Calculated properties

gaseous GaH2⁻, singlet, anion of: gallium dihydride by ωB97X-D3(BJ) => Ga–H distance (center to ligand) 1.705 angstrom, bond angle ∠(H–Ga–H) 94 degrees
gaseous GaH2(NEt2)⁻, doublet, anion of: (diethylamido)dihydridogallium by ωB97X-D3(BJ) (remark: the ion is at best metastable) => Ga–H distance (center to ligand) 1.620 angstrom, Ga–N separation 1.944 angstrom, bond angle ∠(H–Ga–H) 114 degrees, minimum bond angle θ(H–Ga–N) 105 degrees, largest H–Ga–N bond angle 111 degrees
gaseous GaHCl, name: chlorohydridogallium by ωB97X-D3(BJ) => Ga–H separation 1.595 angstrom, Ga–Cl separation 2.162 angstrom, Cl–Ga–H angle 116 degrees
gaseous [GaH2(NEtMe)]2 by PBE0-D3(BJ) => central-atom-to-ligand Ga-H distance 1.558 angstrom, shortest Ga-N bond in the coordination sphere of the central atom 2.016 angstrom, longest center-to-ligand Ga-N distance 2.019 angstrom, IAO charge on the central Ga 0.50 e, Bader partial charge on the Ga centre 1.35 e, d(M···M), M = central atom 2.872 angstrom
gaseous GaH2(SiMe3)⁺, doublet, cation of: dihydrido(trimethylsilyl)gallium by ωB97X-D3(BJ) => Ga–H distance (center to ligand) 1.546 angstrom, Ga–Si separation 2.656 angstrom, bond angle ∠(H–Ga–H) 145 degrees, H–Ga–Si angle 108 degrees
gas-phase ligand exchange between GaF₃ and SiH₂Cl₂ to form GaHF₂ and SiHCl₂F by ωB97X-D3(BJ) => Ga-H bond length in the first product (bond formed by the reaction) 1.54 angstrom, Mayer bond order (MBO) of the newly formed Ga–H bond in the first product 0.97, Hirshfeld partial charge on the Ga atom of the first product 0.68 e, Si–F internuclear separation for the new bond in the second-listed product 1.59 angstrom, MBO(Si–F) for the new bond in the second product 1.15, Hirshfeld (stockholder) charge on the second product's Si atom 0.43 e
gaseous [GaH2F]2 by PBE0-D3(BJ) => central-atom-to-ligand Ga-H distance 1.536 angstrom, central-atom-to-ligand Ga-F distance 1.939 angstrom, IAO charge on the central Ga 0.83 e, Bader partial charge on the Ga centre 1.49 e, d(M···M), M = central atom 2.980 angstrom
gaseous GaH2I⁺, doublet, cation of: dihydridoiodogallium by ωB97X-D3(BJ) => Ga–H distance (center to ligand) 1.530 angstrom, Ga–I separation 2.661 angstrom, bond angle ∠(H–Ga–H) 151 degrees, H–Ga–I angle 104 degrees
gaseous GaH2(AsH3)⁺, singlet, cation of: (arsine)dihydridogallium by ωB97X-D3(BJ) => Ga–H distance (center to ligand) 1.534 angstrom, Ga–As separation 2.530 angstrom, minimum bond angle θ(As–Ga–H) 108 degrees, largest As–Ga–H bond angle 109 degrees, bond angle ∠(H–Ga–H) 143 degrees
gaseous GaH2(AsH3)⁻, singlet, anion of: (arsine)dihydridogallium by ωB97X-D3(BJ) => Ga–H distance (center to ligand) 1.686 angstrom, Ga–As separation 2.662 angstrom, minimum bond angle θ(As–Ga–H) 86 degrees, largest As–Ga–H bond angle 88 degrees, bond angle ∠(H–Ga–H) 97 degrees
gaseous GaH2(NiPr2) by PBE0-D3(BJ) => central-atom-to-ligand Ga-H distance 1.546 angstrom, central-atom-to-ligand Ga-N distance 1.814 angstrom, IAO charge on the central Ga 0.53 e, Bader partial charge on the Ga centre 1.28 e
gaseous GaH2Me⁻, doublet, anion of: dihydrido(methyl)gallium by ωB97X-D3(BJ) => Ga–H distance (center to ligand) 1.624 angstrom, Ga–C separation 2.038 angstrom, C–Ga–H angle 112 degrees, bond angle ∠(H–Ga–H) 112 degrees
gaseous GaH2(NHMe)⁺, doublet, cation of: dihydrido(methylamido)gallium by ωB97X-D3(BJ) => Ga–H distance (center to ligand) 1.534 angstrom, Ga–N separation 2.029 angstrom, bond angle ∠(H–Ga–H) 146 degrees, minimum bond angle θ(H–Ga–N) 106 degrees, largest H–Ga–N bond angle 108 degrees
gaseous GaHI2⁻, doublet, anion of: hydridodiiodogallium by ωB97X-D3(BJ) => Ga–H separation 1.606 angstrom, Ga–I distance (center to ligand) 2.621 angstrom, H–Ga–I angle 107 degrees, bond angle ∠(I–Ga–I) 107 degrees
gaseous GaH(AsH3)⁺, doublet, cation of: (arsine)hydridogallium by ωB97X-D3(BJ) => Ga–H distance (center to ligand) 1.575 angstrom, Ga–As separation 2.572 angstrom, As–Ga–H angle 112 degrees
gaseous GaHI2 by PBE0-D3(BJ) => central-atom-to-ligand Ga-H distance 1.539 angstrom, central-atom-to-ligand Ga-I distance 2.469 angstrom, IAO charge on the central Ga 0.38 e, Bader partial charge on the Ga centre 1.13 e
gaseous GaH(OMe)2, name: hydridodimethoxogallium by ωB97X-D3(BJ) => Ga–H distance (center to ligand) 1.544 angstrom, shortest central atom–ligand distance d(Ga–O) 1.770 angstrom, longest center-to-ligand Ga–O distance 1.782 angstrom, minimum bond angle θ(H–Ga–O) 123 degrees, largest H–Ga–O bond angle 124 degrees, bond angle ∠(O–Ga–O) 114 degrees
gaseous GaH2Ph, name: dihydrido(phenyl)gallium by ωB97X-D3(BJ) => Ga–H distance (center to ligand) 1.570 angstrom, Ga–C distance (center to ligand) 1.948 angstrom, C–Ga–H angle 119 degrees, bond angle ∠(H–Ga–H) 121 degrees
gaseous GaHI⁻, singlet, anion of: hydridoiodogallium by ωB97X-D3(BJ) => Ga–H separation 1.699 angstrom, Ga–I separation 2.763 angstrom, H–Ga–I angle 92 degrees
gaseous GaH(OH), name: hydrido(hydroxo)gallium by ωB97X-D3(BJ) => Ga–H distance (center to ligand) 1.594 angstrom, Ga–O separation 1.799 angstrom, H–Ga–O angle 114 degrees
gaseous GaH(OH2), name: aquahydridogallium by ωB97X-D3(BJ) => Ga–H distance (center to ligand) 1.689 angstrom, Ga–O separation 2.415 angstrom, H–Ga–O angle 78 degrees
gaseous GaHF⁺, singlet, cation of: fluorohydridogallium by ωB97X-D3(BJ) => Ga–H separation 1.507 angstrom, Ga–F separation 1.672 angstrom, F–Ga–H angle 180 degrees
gaseous GaH3(C2H4)⁻, doublet, anion of: (ethylene)trihydridogallium by ωB97X-D3(BJ) => Ga–H distance (center to ligand) 1.619 angstrom, shortest central atom–ligand distance d(Ga–C) 2.093 angstrom, longest center-to-ligand Ga–C distance 2.934 angstrom, smallest C2H4-Ga-H angle 100 degrees, largest C2H4-Ga-H angle 123 degrees, bond angle ∠(H–Ga–H) 111 degrees